Calculated properties

With r²SCAN+rVV10, we obtain for CF4 on clean Cu2O(111) (coverage 0.81 per nm², intact) (remark: the surface is metastable, as it has a lower form) a shortest nonbonded distance from adsorbate F to surface Cu of 2.90 Å and a largest change in C-F bond length on adsorption of 0.010 Å.